According to r2SCAN meta-GGA, Bi at the Σ5 (310)[001] symmetric tilt grain boundary in fcc Au (substituting on the most compressed Au site, one solute atom per 0.54 nm²) (remark: this method missed its lab check) has an E_seg vs. substitutional solute in bulk Au (E_seg < 0: segregation favored) of 0.02 eV.